Calculated properties

Calculations on interstitial O near the interface of amorphous ZrO2 on amorphous Al2O3 (5.3 Å into the amorphous ZrO2 from interface 1, bonded to 3 Zr at charge +2, bonded to 3 Zr at charge -2) with TASK (remark: one site in one model; not converged with the cell's size; its depth differs with its charge; the same calculation in HSE06 missed its lab check) yield a Hubbard U of the defect level, U_eff, with q = -1 as the middle charge state of -0.02 eV.

With hybrid DFT (HSE06), we obtain for substitutional N on an O site near the amorphous Al2O3/amorphous InGa3Zn2O8 interface (distance to interface 1 = 0.2 Å, in a-InGa3Zn2O8, nearest neighbors 1 × Al, 1 × Ga, 1 × Zn) (remark: one site in one model; not converged with the cell's size; this method missed its lab check) a Hubbard U of the defect level, U_eff, with q = 0 as the middle charge state of 0.27 eV.

With TASK, we obtain for interstitial oxygen near the interface between amorphous SiO2 and the underlying amorphous InGaZnO4 (1.2 Å into the amorphous InGaZnO4 from interface 1, bonded to 1 In + 1 O at charge +2, bonded to 2 Ga + 1 In at charge -2) (remark: one site in one model; the defect moves or rebonds away from this site; not converged with the cell's size; the same calculation in HSE06 missed its lab check) a Hubbard U of the defect level, U_eff, with q = -1 as the middle charge state of -0.44 eV.

With TASK, we obtain for substitutional N on an O site near the amorphous Al2O3/amorphous In3GaZn2O8 interface (d = 0.2 Å from interface 1 into a-Al2O3, local coordination 3 × Al) (remark: one site in one model; the same calculation in HSE06 missed its lab check) a Hubbard U of the defect level, U_eff, with q = 0 as the middle charge state of -0.26 eV.

With HISS, we obtain for substitutional W on an Hf site near the amorphous HfO2/amorphous SiO2 interface (d = 0.3 Å from interface 2 into a-HfO2, local coordination 7 × O) (remark: one site in one model; includes a wider rearrangement of the stack; not converged with the cell's size; the same calculation in HSE06 missed its lab check) a Hubbard U of the defect level, U_eff, with q = -1 as the middle charge state of 0.30 eV, a Hubbard U of the defect level, U_eff, with q = -2 as the middle charge state of 0.05 eV and a Hubbard U of the defect level, U_eff, with q = -3 as the middle charge state of 1.27 eV.

Calculations on interstitial O near the interface of Al2O3 on cation-terminated In0.5Ga0.5As(001) (0.7 Å into the In0.5Ga0.5As from interface 2, the lower cation-terminated (001) face of In0.5Ga0.5As against Al2O3, bonded to 1 As + 1 In at charge +2, bonded to 1 Al + 1 Ga + 1 In at charge -2) with TASK (remark: one site in one model; includes a wider rearrangement of the stack; the defect moves or rebonds away from this site; not converged with the cell's size; a charge may be bound only by the small cell; its depth differs with its charge; the same calculation in HSE06 missed its lab check) yield a Hubbard U of the defect level, U_eff, with q = -1 as the middle charge state of -0.79 eV.

With DFT (r2SCAN), we obtain for C on Si's site near the interface of nitrided SiO2 on the polar faces of 4H-SiC (0.9 Å into the amorphous SiO2 from interface 2, the C face, (000-1), of 4H-SiC against nitrided SiO2, at a site bonded to 1 C + 3 O) (remark: one site in one model; includes a wider rearrangement of the stack; its depth differs with its charge; the same calculation in HSE06 missed its lab check) a Hubbard U of the defect level, U_eff, with q = 0 as the middle charge state of 4.85 eV and a Hubbard U of the defect level, U_eff, with q = -1 as the middle charge state of -1.91 eV.